DFT results

- CaMg14Ta (P-6m2): DFT (r2SCAN) (remark: doubtful: it includes the strain energy of another functional's geometry) formation enthalpy 0.13 eV per atom
- monoclinic Al₂Ga₂NAs₃ (#8): PBE+D3(BJ) formation enthalpy -0.35 eV per atom
- tetragonal Hf₃Ca₃Ge₂C₂ (#115): DFT (r2SCAN) formation enthalpy -0.35 eV per atom
- tetragonal ScPS₄ (#82): DFT-PBEsol formation enthalpy -0.81 eV per atom
- trigonal BeHg₂Te₃ (#156): MACE-MPA-0 (machine-learned potential) formation enthalpy -0.15 eV per atom
- orthorhombic ordered Ta₀.₅Nb₀.₅N (#44): PW91 formation enthalpy -1.38 eV per atom
- monoclinic Nb₂TaRb₃O₉ (#8): DFT-PBE (remark: doubtful: it includes the strain energy of another functional's geometry) formation enthalpy -2.48 eV per atom
- tetragonal TiSnPb₂O₆ (#99): DFT-PBEsol formation enthalpy -1.95 eV per atom
- rhombohedral HfAl₂BaO₆ (#155): DFT (r2SCAN) formation enthalpy -3.21 eV per atom
- tetragonal GaTh₂ (#140): DFT-PBEsol formation enthalpy -0.38 eV per atom
- trigonal SnVSe₄ (#164): PBE+D3(BJ) formation enthalpy -0.45 eV per atom
- tetragonal SnHfSr₂O₆ (#123): WC (remark: doubtful: it includes the strain energy of another functional's geometry) formation enthalpy -2.84 eV per atom
- tetragonal SnNbBa₂O₆ (#123): DFT-PBE (remark: doubtful: it includes the strain energy of another functional's geometry) formation enthalpy -2.47 eV per atom
- La2YTiO6 (P3m1): DFT-PBEsol formation enthalpy -3.26 eV per atom
- tetragonal WS₂ (#136): DFT-PBE (remark: doubtful: it includes the strain energy of another functional's geometry) formation enthalpy -0.39 eV per atom [experiment: WS2 (P63/mmc): formation enthalpy -62 kcal/mol (298 K)]
- TaAl (R-3m): revPBE formation enthalpy -0.08 eV per atom [experiment: TaAl (phase not stated): formation enthalpy -0.416 eV/atom (298 K)]